Ag2CdO(CO3) in Pmma; r2SCAN+rVV10; volume: 13.4 Å³/atom
WCo2Be(331) surface in Fm-3m; DFT-r2SCAN; work function: 4.89 eV
CuAu-I Ga0.5Al0.5As; DD-r2SCANH with spin-orbit coupling; calculated band gap: 1.84 eV
MnRu2Te in Fm-3m; DFT-r2SCAN; volume: 15.2 Å³/atom
MgTi6Ru7(02-21) surface in R-3; DFT-r2SCAN; work function: 3.96 eV
Al2VO4(110) surface in P4122; DFT-r2SCAN (remark: on (110), C next to V, H to Al); energy of CH4's fragments side by side in r2SCAN: -1.23 eV
CoGa5O9 in P-1; DFT-HSE06; calculated band gap: 4.12 eV
CuGaAl in R-3m; DFT-r2SCAN; shear modulus: 46 GPa; Young's modulus: 119 GPa
Ni8O7 in R-3m; DFT-r2SCAN; magnetic moment: 0.00 μB/atom
CaCrO4 in I41/amd; DFT-HSE06; calculated band gap: 3.70 eV
Ba17HgSb6(BO3)6 in P31m; HSEsol; formation energy: -2.42 eV/atom
SnSi5 in C2/m; DFT-HSE06; calculated band gap: 0.90 eV
Ni11Ge2Se4 in P4mm; r2SCAN+rVV10; volume: 13.6 Å³/atom
BaZn3S4 in P2; DFT-r2SCAN; shear modulus: 18 GPa; Young's modulus: 46 GPa
CsNbSBr4 in C2; rev-vdW-DF2; formation energy: -1.20 eV/atom
BaV10O15 in Cmce; r2SCAN+U; calculated band gap: 0.87 eV
Lu2SeS2 in Immm; DFT-HSE06; calculated band gap: 2.59 eV
NaCu3Ga2Nb2O12 in Pn-3, (310) surface; DFT-r2SCAN (remark: may be polar); surface energy: 1.19 J/m2
CoRu3 in P-6m2; DFT-r2SCAN; elongation of the equilibrium shape: 1; flatness of the equilibrium shape: 1.07; share of the equilibrium shape on its main form of face: 33 %; mean surface energy of the equilibrium shape: 2.75 J/m²; formation energy of a 5 nm particle: 0.388 eV per atom; sphericity of the equilibrium shape: 0.95
MgAl2SiN4 in P21; DFT-HSE06; calculated band gap: 5.46 eV
ScNi4Si in P63/mmc; DFT-r2SCAN; density: 6.73 g/cm³; energy above competing phases: 121 meV/atom; cohesive energy: 5.01 eV/atom; states at Fermi level: 0.81 per eV per atom
W3ReC4 in Pmm2; DFT-r2SCAN; density: 15.86 g/cm³; cohesive energy: 7.86 eV/atom; states at Fermi level: 0.152 per eV per atom
GeIrO4 in Pmma; DFT-r2SCAN; shear modulus: 116 GPa; Young's modulus: 306 GPa
Ba4Mn3Th(PO4)8 in C2/m; r2SCAN+U (remark: the magnetic order is undecided); largest atomic moment: 2.67 μB; magnetisation: 0.05 T; lead of parallel spins over the best other order: -3 meV per magnetic atom
Cs2Ni2C6O15 in R-3c; r2SCAN+U (remark: the magnetic order is undecided); largest atomic moment: 1.75 μB; magnetisation: 0.00 T; lead of parallel spins over the best other order: -0.3 meV per magnetic atom
Mg2CdS3(001) surface in I4/mmm; DFT-r2SCAN; surface energy: 0.43 J/m2
Sc2GeS4 in Ima2; DFT-r2SCAN; density: 3.23 g/cm³; energy above competing phases: 88 meV/atom; cohesive energy: 4.96 eV/atom
KAg3GaTa3O12 in P21/m; DFT-r2SCAN; largest atomic moment: 0.40 μB; magnetisation: 0.10 T; size of the spin polarisation at Fermi level: 100 %; lead of parallel spins over the best other order: 5 meV per magnetic atom
Cs3Sc7Zr3S15 in Cm; DFT-r2SCAN; density: 3.57 g/cm³; cohesive energy: 5.29 eV/atom; states at Fermi level: 0.248 per eV per atom
NaCd26Se26At in F-43m; DFT-HSE06; formation energy: -0.76 eV/atom
Be2GaGe2N5 in Cmc21; DFT-r2SCAN; formation energy: -0.71 eV/atom
AgZn2InS4 in I-4; DFT-HSE06; calculated least direct gap: 2.10 eV; calculated band gap with spin-orbit coupling: 2.10 eV [observed: Ag0.5In0.5ZnS2 (alloy): optical gap = 1.95 eV (solid solution of ZnS and AgInS2)]